DFT results

aqueous cleavage of the Sb-O bond of Sb(OH)2-OSb(OH)2 (a cluster model of the native oxide of a III-V compound of Sb) by HF with H3O⁺, 3 further explicit waters, etchant at 1 mol/L, its parts already together, associative path; ωB97M-V/C-PCM//B3LYP-D4 (remark: this method missed its lab check; in ωB97M-V/SMD it lies below a neighboring minimum, so is no barrier from that side); G(TS2) − G(separated reactants) for H transfer at 25 °C: 7.5 kJ mol⁻¹